Simulation summary

2H-WSe2 (P63/mmc), interstitial Pd
functional: HSE06
nearest-neighbour distance d_NN of Pd (neighbour: Se), charge 0: 2.33 angstrom